Task: estimate the hybrid DFT (HSE06) result for F on C's site next to interstitial F in 4H-SiC (P63mc) (4H polytype, charge +1, spin 1/2, on the quasi-cubic site of C, about C1 symmetry, nucleus: C with 4 Si at 1.88 to 1.89 Å, 6.52 Å from the atom with the most spin) (remark: probably depends on the cell's size).
Answer: ¹³C isotropic hyperfine parameter a$_{iso}$ 17.3 MHz, dipolar ¹³C hyperfine coupling constant T (A∥ = a$_{iso}$ + 2T) 0.76 MHz, spin density integrated over the atom's Voronoi cell 0.010 electrons, net s-electron spin within the atom's projector augmented-wave sphere 0.002 electrons and p-orbital spin population in the atom's PAW sphere 0.004 electrons